formula  space group  system  functional  remark  result
SiHCl<sub>3</sub> on the N(CH<sub>3</sub>)<sub>2</sub>-modified NbSi<sub>2</sub>(10-12) slab (silicon termination, initial N(CH<sub>3</sub>)<sub>2</sub> surface density 3.9 per nm²)  -  in-plane cell area 1.53 nm²  RPBE//rev-vdW-DF2  the same calculation in rev-vdW-DF2 missed its lab check on clean surfaces; an adsorbed state may be short-lived  change in adsorption energy from the clean surface (positive if weaker) 0.04 eV
amorphous In-Ga-Zn oxide (In:Ga:Zn = 10:1:1)  -  In atom (bonded to 6 O at 2.08 to 2.46 Å), defect-free, quenched sample 7  r2SCAN with semicore states  such values missed their lab check, which had only other elements; a learned potential made the glass  quadrupole coupling C_Q of ¹¹⁵In -248 MHz
Ga<sub>2</sub>O<sub>3</sub> (amorphous)  -  O atom (bonded to 4 Ga; to 3 Ga without the defect; 1.74 Å from the defect) at an O vacancy (charge +2; the missing O was bonded to 3 Ga; nearest metals Ga at 1.8 Å, Ga at 2.1 Å, Ga at 2.4 Å, Ga at 2.8 Å and Ga at 3.3 Å)  r2SCAN  not checked against measurements; a learned potential made the glass; the structure isn't a minimum in HSE06; includes a lasting rearrangement of the glass; without the cell's charged background, about 0.2 eV higher per unit of positive charge; with the core hole its sign may differ  initial-state O 1s binding-energy shift (relative to its element's mean in the defect-free film) 0.46 eV; initial-state O 1s binding-energy shift (relative to the same atom without the defect) 0.39 eV
amorphous gallium-zinc oxide (1:1 Ga:Zn)  -  Zn atom (bonded to 4 O at 1.94 to 2.02 Å), defect-free, melt-quenched sample 8  r2SCAN with semicore states  such values missed their lab check; a learned potential made the glass  quadrupole coupling C_Q of ⁶⁷Zn -13.8 MHz
wurtzite gallium(III) nitride  P6<sub>3</sub>mc, No. 186  substitutional Fe on the Ga site next to a N vacancy defect, total spin moment of 5 μB in the +1 charge state and 4 μB in the 0 charge state  HISS  such barriers missed their lab check, and real ones can be far lower  Marcus capture barrier (electron capture at charge +1) 1.54 eV; classical capture barrier from the configuration-coordinate curves (hole capture at charge 0) 0.55 eV; Marcus capture barrier (hole capture at charge 0) 0.52 eV
diamond (carbon)  -  substitutional Be atom next to a substitutional Mg atom, charge -1, spin 1/2, about Cs symmetry, nucleus: C with 4 C at 1.49 to 1.55 Å, 1.49 Å from the atom with the most spin  HSE06  -  principal ¹³C hyperfine value (smallest in size) -15.6 MHz; principal ¹³C hyperfine value (middle in size) -17.9 MHz; principal ¹³C hyperfine value (largest in size) -19.3 MHz; core-polarization part of the isotropic ¹³C hyperfine coupling 1.62 MHz
hexagonal lanthanum(III) oxide  -  substitutional Ga on the La site  r2SCAN with HSE06 band edges  a further charge may be stable  lowest stable charge -2 e
SiO<sub>2</sub>/Si<sub>3</sub>N<sub>4</sub> interface  -  Si atom (bonded to 2 O at 1.64 to 1.65 Å, 1 N at 1.70 Å and 1 Si at 2.38 Å; 1.5 Å from the defect's centre; 0.4 Å into the amorphous SiO2 from the interface) at an O vacancy (charge -1; spin moment 1 μB; 0.4 Å into the amorphous SiO2 from the interface) in a stack  HSE06  one small model of the interface; the carrier is trapped on other atoms nearby  intrinsic-atomic-orbital (IAO) charge of Si (ground state) 1.22 e
amorphous Si<sub>44</sub>O<sub>66</sub> cell representing SiOₓ at x = 1.5  -  reaction Si-Si + HCl → Si-Cl + H-Si of one molecule with one Si-Si bond, final (product) state at a representative Si–Si bond (2.33 Å), attacked Si environment 3 O + 1 Si, leaving Si environment 1 O + 3 Si at 104°, 108° and 114° to the bond  r2SCAN+rVV10  the glass is a bond-switching model  Bader charge of the attacked Si 3.20 e; Bader charge of the leaving Si 1.50 e; Bader charge of the molecule's Cl -0.77 e; Bader charge of the transferred H -0.64 e
Ni<sub>2</sub>Al<sub>3</sub>  P-3m1, No. 164  Ni2Al3-type (D5₁₃), [2-1-10] uniaxial-stress tension  r2SCAN  -  distance between the Ni-Al neighbours that the load stretches most (at 0% tensile strain) 2.517 Å; distance between the Ni-Al neighbours that the load stretches most (at 1% tensile strain) 2.530 Å; distance between the Ni-Al neighbours that the load stretches most (at 2.5% tensile strain) 2.550 Å; distance between the Ni-Al neighbours that the load stretches most (at 5% tensile strain) 2.586 Å; distance between the Ni-Al neighbours that the load stretches most (at 7.5% tensile strain) 2.624 Å; distance between the Ni-Al neighbours that the load stretches most (at 10% tensile strain) 2.664 Å
Si(100)(2×1) with 0.5 ML OH and 0.5 ML H paired on each dimer, with OH confined to one side of the row  -  C atom (in a molecule with no bond to the surface; bonded to H and 2 C; one of 5 alike) of intact adsorbed benzaldehyde, adsorbate coverage of 0.85 per nm²  PBEsol ΔSCF on r2SCAN+rVV10 geometries  not checked against measurements; the surface is metastable, as it has a lower form; at best metastable, as a reacted form is lower; less sure, as electrons probably drifted into a level that the hole pulls down  core-level C 1s binding-energy shift (relative to C bonded to H and 2 C in gaseous benzaldehyde, a mean over 5 such atoms) -0.78 eV
CuAu-I ordered InGaAs<sub>2</sub>  P-4m2, No. 115  interstitial H next to interstitial H, In and Ga in alternate (001) planes (the real alloy is mostly random), charge 0, Cs symmetry, local vibrational mode: the 2nd highest of 4, mainly a rattling of the whole H2 molecule  r2SCAN  less sure, as it changed much with one k-point  harmonic wavenumber 623 cm-1; harmonic wavenumber (D in place of H at both of the defect's H) 444 cm-1
surface reaction CH<sub>2</sub>NH<sub>2</sub>* → CHNH<sub>2</sub>* + H* over θ-CuAl<sub>2</sub>(101) (Al/Cu termination)  -  -  RPBE//rev-vdW-DF2  -  activation barrier from the adsorbed reactant 1.40 eV
amorphous In-Ga oxide (In:Ga = 3:1)  -  In atom (bonded to 6 O; 3.31 Å from the defect) at an O vacancy holding two H (charge +2; as one H on metal and a hydroxyl; the missing O was bonded to 2 In and 2 Ga; nearest metals Ga at 1.8 Å, In at 2.4 Å, Ga at 2.4 Å, In at 2.4 Å and Ga at 3.4 Å)  r2SCAN  not checked against measurements; a learned potential made the glass; without the cell's charged background, about 0.2 eV higher per unit of positive charge; with the core hole its sign may differ  initial-state In 1s binding-energy shift (relative to its element's mean in the defect-free film) -0.53 eV; initial-state In 1s binding-energy shift (relative to the same atom without the defect) 0.06 eV
Cl diffusion along the coincidence interface of Ir(111) with two sheets of graphene  -  lattice-matched at 13:16 surface cells with a 13.9° twist, mismatch strain of -0.5% and -0.5% taken up by graphene  RPBE+D4  the same calculation in r2SCAN missed its lab check; an idealized interface; its electronic state is unsure; its dispersion energy is unsure  activation energy including any defect formation (along [-101]) 0.59 eV; activation energy including any defect formation (along [1-21]) 0.59 eV; activation energy in the easiest direction minus the bulk's -3.60 eV; activation energy in the easiest direction minus the bulk's, plus the segregation energy -8.08 eV
elementary step MoOCl<sub>3</sub>* → MoOCl<sub>2</sub>* + Cl* on Si-covered Mo(110) with 10.7 preadsorbed Si atoms per nm²  -  in-plane cell area 1.12 nm²  RPBE//rev-vdW-DF2  the top lies below the separated reactants or products  energy of the transition state relative to the gas-phase reactant -0.75 eV; energy of the transition state less that on the clean surface, both relative to the gas 2.25 eV